Simulation summary

SiH4* → SiH3* + H* step on Si-terminated t-MoSi2(112) at a C6H6 precoverage of 1.8 nm⁻², supercell area of 1.65 nm²
functional: rev-vdW-DF2
remark: this method missed its lab check on clean surfaces' barriers; an adsorbed state may be short-lived
reverse activation barrier from the separately adsorbed products: 1.11 eV

decomposition of SiH3SiH2* to SiH3* + SiH2* on Si-terminated Mo3Si(110) with an overlayer of 14.8 Si atoms nm⁻², supercell area of 1.35 nm²
functional: optB88-vdW//rev-vdW-DF2
remark: the same calculation in rev-vdW-DF2 missed its lab check on clean surfaces' barriers; the surface itself rearranges; an adsorbed state may be short-lived; the layer has a lower arrangement that the search missed
reverse activation barrier from the separately adsorbed products: 1.87 eV

the reaction SiH3Cl* → SiH3* + Cl* on Co/Si-terminated CoSi(100) precovered with 0.6 iPr-dad per nm², 1.56 nm² cell, iPr-dad: 1,4-diisopropyl-1,4-diazabutadiene
functional: rev-vdW-DF2
remark: this method missed its lab check on clean surfaces' barriers
reverse activation barrier from the separately adsorbed products: 0.60 eV
energy of the transition state relative to the gas-phase reactant: -1.36 eV

the reaction SiH3CH3* → SiH2CH3* + H* on Ni/Si-terminated NiSi(111) precovered with 1.3 iPr-amd per nm², 1.54 nm² cell, iPr-amd: N,N'-diisopropylacetamidinate
functional: RPBE//rev-vdW-DF2
remark: only an estimate, as no saddle converged
reverse activation barrier from the separately adsorbed products: 1.47 eV
energy of the transition state relative to the gas-phase reactant: 1.09 eV

the reaction CO2* → CO* + O* on Al-terminated RuAl(100) precovered with 11.2 CO per nm², 1.07 nm² cell
functional: optB88-vdW//rev-vdW-DF2
remark: the same calculation in rev-vdW-DF2 missed its lab check on clean surfaces' barriers; the layer rearranges into a higher form than its reference, and a lower one may exist
reverse activation barrier from the separately adsorbed products: 0.23 eV
energy of the transition state relative to the gas-phase reactant: 0.86 eV

the reaction AlH(CH3)2* → AlH(CH3)* + CH3* on Al/Ni-terminated NiAl(110) precovered with 3.7 (Cp) per nm², 1.64 nm² cell
functional: rev-vdW-DF2
remark: this method missed its lab check on clean surfaces' barriers; the barrier may be far too high, as the path may not begin at the reactant's lowest pose
reverse activation barrier from the separately adsorbed products: 0.24 eV

reaction Si2H6* + F* → SiH3SiH2* + HF* on Ru/Si-terminated CsCl-type RuSi(110) precovered with 12.3 F per nm², supercell area of 0.97 nm²
functional: r2SCAN+rVV10//rev-vdW-DF2
remark: the same calculation in rev-vdW-DF2 missed its lab check on clean surfaces' barriers; the surface itself rearranges; the layer rearranges into a lower form than its reference; a pose with a barely broken bond is lower; an adsorbate has partly split; an adsorbed state may be short-lived; the layer has a lower arrangement that the search missed; may include a further rebuilding of the surface; only an estimate, as no saddle converged
reverse activation barrier from the separately adsorbed products: 1.73 eV

reaction WO2Cl2* + Si* → WO2Cl* + SiCl* on Si-terminated tetragonal WSi2(112) precovered with 12.9 O per nm², supercell area of 1.24 nm²
functional: RPBE//rev-vdW-DF2
remark: the surface itself rearranges; the layer rearranges into a higher form than its reference, and a lower one may exist; an adsorbed state may be short-lived; the barrier may be far too high, as the path may not begin at the reactant's lowest pose; may include a further rebuilding of the surface; only an estimate, as no saddle converged
reverse activation barrier from the separately adsorbed products: 3.70 eV

loss of one H atom from adsorbed HCOOH to the Ir(111) surface, leaving HCOO* and H*, at a CH2CHCH2 precoverage of 2.9 per nm², supercell area of 1.03 nm²
functional: RPBE//rev-vdW-DF2
reverse activation barrier from the separately adsorbed products: 0.50 eV
energy of the transition state less that on the clean surface, both relative to the gas: 0.19 eV

elementary step SiH2I2* → SiH2I* + I* on the Si termination of NiSi2(111) at 7.8 nm⁻² Cl precoverage, supercell area of 1.15 nm²
functional: RPBE//rev-vdW-DF2
remark: the surface itself rearranges; the layer rearranges into a higher form than its reference, and a lower one may exist; the barrier may be too high, as the path starts above the reactants' lowest state
reverse activation barrier from the separately adsorbed products: 0.87 eV

elementary step SiH4* → SiH3* + H* on the Si termination of TaSi2(10-12) at 7.9 nm⁻² Br precoverage, supercell area of 1.53 nm²
functional: optB88-vdW//rev-vdW-DF2
remark: the same calculation in rev-vdW-DF2 missed its lab check on clean surfaces' barriers; the surface itself rearranges; an adsorbed state may be short-lived; the layer has a lower arrangement that the search missed; the layer rearranges into a higher form than its reference, and a lower one may exist; may include a further rebuilding of the surface; getting through the layer probably has a higher barrier
reverse activation barrier from the separately adsorbed products: 0.88 eV

reaction SiH3CH3* → CH3* + SiH3* on Si-terminated CoSi2(111) whose surface already holds 6.3 CH2CHCH2 per nm², supercell area of 1.12 nm²
functional: r2SCAN+rVV10//rev-vdW-DF2
remark: the same calculation in rev-vdW-DF2 missed its lab check on clean surfaces' barriers; the surface itself rearranges; the layer rearranges into a higher form than its reference, and a lower one may exist; the barrier may be too high, as the path starts above the reactants' lowest state; a structure isn't fully relaxed; the search may have missed a lower arrangement of the layer; the barrier may be too low, as DFT didn't follow the whole path
reverse activation barrier from the separately adsorbed products: 2.44 eV

SiH3SiH2SiH2–H bond-breaking step Si3H8* → SiH3SiH2SiH2* + H* on Si-terminated NbSi2(10-12) with 3.9 N(CH3)2 nm⁻² preadsorbed, supercell area of 1.53 nm²
functional: optB88-vdW//rev-vdW-DF2
remark: the same calculation in rev-vdW-DF2 missed its lab check on clean surfaces' barriers; the layer rearranges into a higher form than its reference, and a lower one may exist; an adsorbate has partly split; an adsorbed state may be short-lived; the surface itself rearranges
reverse activation barrier from the separately adsorbed products: 0.79 eV

the reaction N(CH3)2* → CH3NCH2* + H* on Al-terminated Al3Ti(110) precovered with 11.4 C per nm², 1.4 nm² cell
functional: rev-vdW-DF2
remark: this method missed its lab check on clean surfaces' barriers; the surface itself rearranges; the barrier may be too high, as the path starts above the reactants' lowest state; may include a further rebuilding of the surface
reverse activation barrier from the separately adsorbed products: 0.79 eV

conversion of surface-bound CH3CH2OH to surface-bound CH3CHOH and one H adatom on Rh(111) with acac preadsorbed at an areal density of 1.9 nm⁻², 1.57 nm² cell, acac: acetylacetonate
functional: RPBE//rev-vdW-DF2
reverse activation barrier from the separately adsorbed products: 0.53 eV

the reaction Si3H8* + F* → SiH3SiH2SiH2* + HF* on Si-terminated IrSi(011) (axes b < a < c) precovered with 5.1 F per nm², 1.57 nm² cell
functional: optB88-vdW//rev-vdW-DF2
remark: the same calculation in rev-vdW-DF2 missed its lab check on clean surfaces' barriers; the barrier may be too high, as the path starts above the reactants' lowest state; the layer rearranges into a higher form than its reference, and a lower one may exist; only an estimate, as no saddle converged; further bonds break past the saddle
reverse activation barrier from the separately adsorbed products: 2.18 eV

reaction Pt(PF3)* → Pt* + PF3* on Si-terminated PtSi(011) (axes b < a < c) precovered with 10.1 Si per nm², supercell area of 1.58 nm²
functional: optB88-vdW//rev-vdW-DF2
remark: the same calculation in rev-vdW-DF2 missed its lab check on clean surfaces' barriers; the surface itself rearranges; the saddle has no imaginary mode on a rigid slab
reverse activation barrier from the separately adsorbed products: 0.54 eV

CH3CH2I* dissociation to CH3CHI* and H* on the PhEt-covered Mo(110) surface (1.7 PhEt/nm²), 1.75 nm² cell, PhEt: ethylbenzene
functional: optB88-vdW//rev-vdW-DF2
remark: the same calculation in rev-vdW-DF2 missed its lab check on clean surfaces' barriers; an adsorbed state may be short-lived; the barrier may be far too high, as the path may not begin at the reactant's lowest pose; the layer rearranges into a higher form than its reference, and a lower one may exist; the search may have missed a lower arrangement of the layer; the path may rise further; only an estimate, as no saddle converged; further bonds break past the saddle; the top lies below the separated reactants or products
reverse activation barrier from the separately adsorbed products: -1.22 eV

NiCl2* → NiCl* + Cl* step on Ni-terminated δ-Ni2Si(100), indexed with b < a < c, at an I precoverage of 5.7 nm⁻², supercell area of 1.05 nm²
functional: optB88-vdW//rev-vdW-DF2
remark: the same calculation in rev-vdW-DF2 missed its lab check on clean surfaces' barriers; the barrier may be too low, as DFT didn't follow the whole path
reverse activation barrier from the separately adsorbed products: 0.94 eV
energy of the transition state relative to the gas-phase reactant: -2.62 eV
energy of the transition state less that on the clean surface, both relative to the gas: 0.92 eV

reaction SiH2Cl2* → SiHCl2* + H* on Si-terminated MnP-type RhSi(011) (axes b < a < c) precovered with 4.4 PF3 per nm², supercell area of 1.58 nm²
functional: RPBE//rev-vdW-DF2
reverse activation barrier from the separately adsorbed products: 0.20 eV
energy of the transition state relative to the gas-phase reactant: 1.64 eV

HI* dissociation step to H* + I* on RhAl(110), Al/Rh termination, 4.9 I per nm² precoverage, supercell area of 1.01 nm²
functional: rev-vdW-DF2
remark: this method missed its lab check on clean surfaces' barriers; a lower path, on which other bonds change too, may exist
reverse activation barrier from the separately adsorbed products: 1.45 eV
energy of the transition state relative to the gas-phase reactant: 0.05 eV

elementary step Co(CO)2* → Co(CO)* + CO* on CoAl(110) (Al/Co termination) precovered with 6.6 CO per nm², supercell area of 0.91 nm²
functional: rev-vdW-DF2
remark: this method missed its lab check on clean surfaces' barriers
reverse activation barrier from the separately adsorbed products: 0.66 eV
energy of the transition state less that on the clean surface, both relative to the gas: 1.42 eV

loss of one H atom from adsorbed N2H4 to the Ru(10-15) surface, leaving NH2NH* and H*, at a C2H5 precoverage of 5.9 per nm², supercell area of 1.35 nm²
functional: RPBE//rev-vdW-DF2
remark: the layer rearranges into a lower form than its reference; the layer rearranges into a higher form than its reference, and a lower one may exist; the layer has a lower arrangement that the search missed; the barrier may be too high, as the path starts above the reactants' lowest state; the search may have missed a lower arrangement of the layer
reverse activation barrier from the separately adsorbed products: 1.34 eV

reaction HI* → H* + I* on Al-terminated Al3Ta(110) precovered with 6.5 I per nm², supercell area of 1.4 nm²
functional: RPBE//rev-vdW-DF2
remark: the surface itself rearranges; the layer rearranges into a lower form than its reference; the layer rearranges into a higher form than its reference, and a lower one may exist; an adsorbed state may be short-lived; the layer has a lower arrangement that the search missed; the products may have a lower form, or attract
reverse activation barrier from the separately adsorbed products: 0.89 eV